Calculated properties

## FeCo (space group Cmmm), (100) face, slab thickness = 6.9 Å
GGA-PBE results
DOS near E$_F$ (about ±0.2 eV): 0.979 states/eV per atom
near-E$_F$ spin polarization: -80.86 %
largest local magnetic moment (spin contribution): 3.043 μ_B

## D023 TiAl3 (space group I4/mmm), (100) surface, 9.7 Å film
GGA-PBE results
DOS near E$_F$ (about ±0.2 eV): 0.492 states/eV per atom